Simulation summary

At the r2SCAN level, Rb14Si4Te3F24 (R3) (temperature: 600, phases: crystal) shows a volume of the crystal at 600 K, by ab initio dynamics of 25.78 Å³ per atom.

At the r2SCAN level, LuSc₂₂MoSe₂₄S₂₄ (No. 1) (temperature: 600, phases: crystal) shows a volume of the crystal at 600 K, by ab initio dynamics of 22.08 Å³ per atom.